DFT results

r²SCAN predicts that kurgantaite SrCaB5O9Cl·H2O has a frequency of the strongest IR mode of 975 cm⁻¹, an IIR of the strongest band of 2366 km/mol, a total IR intensity of 17135 km/mol and a highest polar LO phonon frequency of 3504 cm⁻¹. r²SCAN gives MgTiIrAl [F-43m] a max. phonon frequency of 424 cm⁻¹, an average phonon frequency of 240 cm⁻¹, a Debye temp. (from avg. phonon frequency) of 461 K, a largest gap in the phonon spectrum of 14 cm⁻¹, a zero-point vibrational energy (ZPVE) of 44.7 meV atom⁻¹ and a specific heat at constant volume at 298 K of 0.302 kJ/(kg K).